First-principles data

bare Mo(110) vs. a-SiO₂ (4.1 OH/nm²), initial uptake of dichlorobis(cyclopentadienyl)hafnium with no inhibitor, P_prec = 10 Pa by transition-state theory on optB88-vdW//r2SCAN+rVV10 (no better than guessing on published processes) (remark: r2SCAN+rVV10 missed its lab check on sticking probabilities; first steps on ideal surfaces, not a film's selectivity; one patch of a glass that a learned potential made; the reference surface relaxed to a lower form; the slab has a lower form; this approach missed its lab check on selectivity; uptake on Mo(110) may be too high; uptake on SiO2 may be too low) -> log10 of the ratio of the uptake rate on Mo(110) to that on SiO₂ at 250 °C 2.2, log10 of the ratio of the uptake rate on Mo(110) to that on SiO₂ at 350 °C 3.0